Calculations on interstitial Cu in InAlP2 (P-4m2) with DD-RSH-CAM yield a d_NN(Cu–P) at q = +1 of 2.41 angstrom.
With DD-RSH-CAM, we obtain for Cu on Al's site in GaAl3P4 (P-43m) (an ordered alloy) a d_NN(Cu–P) at q = 0 of 2.34 angstrom, a Cu off-site displacement, q = 0 of 0.11 angstrom, a d_NN(Cu–P) at q = -1 of 2.38 angstrom, a Cu off-site displacement, q = -1 of 0.01 angstrom, a d_NN(Cu–P) at q = -2 of 2.34 angstrom and a Cu off-site displacement, q = -2 of 0.01 angstrom.